DFT results

- DyCo2B2 (I4/mmm): PBE theoretical density 8.50 g cm⁻³, energy relative to competing phases -57 meV per atom, DOS at the Fermi level 0.31 per eV per atom
- cotunnite HfO2 (Pnma): r²SCAN theoretical density 11.83 g cm⁻³, energy relative to competing phases 113 meV per atom, cohesion energy 7.74 eV per atom [observed: HfO2 (monoclinic, P21/c): cohesive energy = 7.6959 eV per atom (0 K); HfO2 (phase not stated): density = 10.2 g/cm³]
- K2NaTiF6 (Immm): r2SCAN+U theoretical density 2.99 g cm⁻³, energy relative to competing phases -26 meV per atom
- La2ScAl3 (P6_3/mmc): r²SCAN theoretical density 4.57 g cm⁻³, energy relative to competing phases 4 meV per atom, cohesion energy 4.24 eV per atom, DOS at the Fermi level 0.57 per eV per atom
- KTa(AsO4)2 (R-3): r²SCAN theoretical density 4.31 g cm⁻³, energy relative to competing phases 8 meV per atom, cohesion energy 5.09 eV per atom
- Ba3CrSbO3 (P6_3/m): r2SCAN+rVV10 theoretical density 5.54 g cm⁻³, energy relative to competing phases -62 meV per atom, cohesion energy 5.11 eV per atom
- LiCoF4 (P2_12_12): r2SCAN+U theoretical density 3.77 g cm⁻³, energy relative to competing phases 19 meV per atom
- sodalite-type silicon(IV) oxide: r²SCAN theoretical density 1.68 g cm⁻³, cohesion energy 6.45 eV per atom [observed: SiO2 (amorphous, fused quartz fiber): density = 2.2 g/cm³; SiO2 (phase not stated): cohesive energy = 445.8 kcal/mol (atomization energy per formula unit)]
- MoFeP (P-62m), spin polarisation off: r²SCAN theoretical density 8.46 g cm⁻³, cohesion energy 4.96 eV per atom, DOS at the Fermi level 1.212 per eV per atom
- YPtP (P-6m2): r²SCAN theoretical density 9.16 g cm⁻³, energy relative to competing phases -70 meV per atom, cohesion energy 5.91 eV per atom, DOS at the Fermi level 0.36 per eV per atom
- ScCrF6 (P2_1/c): r2SCAN+U theoretical density 3.18 g cm⁻³, energy relative to competing phases -2 meV per atom
- HgB2O3 (P-1): r2SCAN+rVV10 theoretical density 5.66 g cm⁻³, cohesion energy 5.72 eV per atom, DOS at the Fermi level 0.104 per eV per atom
- TaZn5Ga3 (Cmcm): r²SCAN theoretical density 8.86 g cm⁻³, energy relative to competing phases 78 meV per atom, cohesion energy 2.69 eV per atom, DOS at the Fermi level 0.32 per eV per atom
- TiZnGa2 (P4_2/mmc): r²SCAN theoretical density 7.07 g cm⁻³, energy relative to competing phases -8 meV per atom, cohesion energy 3.37 eV per atom, DOS at the Fermi level 0.27 per eV per atom
- LaZn2Al (Cmcm): PBE theoretical density 5.62 g cm⁻³, energy relative to competing phases 48 meV per atom, cohesion energy 2.85 eV per atom, DOS at the Fermi level 0.71 per eV per atom
- TlPbPS4 (Pnma): r2SCAN+rVV10 theoretical density 5.42 g cm⁻³, energy relative to competing phases -24 meV per atom, cohesion energy 3.60 eV per atom [observed: density = 5.405 g/cm³ (orthorhombic, X-ray density)]
- Ba2SbBSe5 (C2/m): r2SCAN+rVV10 theoretical density 4.77 g cm⁻³, energy relative to competing phases 27 meV per atom, cohesion energy 4.23 eV per atom
- Cu3Rh4O8 (R-3m): r²SCAN theoretical density 6.48 g cm⁻³, energy relative to competing phases 56 meV per atom, cohesion energy 4.52 eV per atom, DOS at the Fermi level 0.11 per eV per atom
- Li5TlS4 (Pmm2): r²SCAN theoretical density 3.21 g cm⁻³, energy relative to competing phases 52 meV per atom, cohesion energy 3.34 eV per atom
- Hf2V3Cr (R-3m): PBE theoretical density 9.74 g cm⁻³, energy relative to competing phases 4 meV per atom, cohesion energy 5.54 eV per atom, DOS at the Fermi level 1.58 per eV per atom
- Tl3CrBrCl4 (I4/mcm): r2SCAN+U+rVV10 theoretical density 5.76 g cm⁻³, energy relative to competing phases 92 meV per atom
- Li4MgCr2H12 (C2/m): r²SCAN theoretical density 1.65 g cm⁻³, cohesion energy 2.47 eV per atom
- AuAlO3 (C2/m): r2SCAN+rVV10 theoretical density 7.42 g cm⁻³, energy relative to competing phases 130 meV per atom, cohesion energy 4.86 eV per atom
- YSeCl7 (R3): r2SCAN+D4 theoretical density 2.69 g cm⁻³, energy relative to competing phases 118 meV per atom
- Mn2Fe2Zn (P4/nmm): r²SCAN theoretical density 7.32 g cm⁻³, cohesion energy 3.46 eV per atom, DOS at the Fermi level 0.62 per eV per atom
- V2WO6 (P-31m): r2SCAN+rVV10 theoretical density 7.00 g cm⁻³, cohesion energy 6.50 eV per atom, DOS at the Fermi level 0.281 per eV per atom [observed: V2WO6 (P42/mnm): density = 6560 kg/m³]
- Cu2FeI4 (I-42m): r2SCAN+rVV10 theoretical density 5.39 g cm⁻³, cohesion energy 2.94 eV per atom
- GdBrCl (R3m): r2SCAN+rVV10 theoretical density 5.42 g cm⁻³, energy relative to competing phases 4 meV per atom, cohesion energy 4.56 eV per atom
- Sc(OH)2Br (P-3m1): r2SCAN+rVV10 theoretical density 3.03 g cm⁻³, energy relative to competing phases 64 meV per atom, cohesion energy 4.71 eV per atom
- PbVO3 (P4mm): r2SCAN+U+rVV10 theoretical density 7.69 g cm⁻³, energy relative to competing phases 0 meV per atom
- Be3H4F2 (P1): r²SCAN theoretical density 1.21 g cm⁻³, energy relative to competing phases 58 meV per atom, cohesion energy 3.67 eV per atom
- Li2Ca3V2F12 (C2/m): r2SCAN+U theoretical density 3.00 g cm⁻³, energy relative to competing phases 80 meV per atom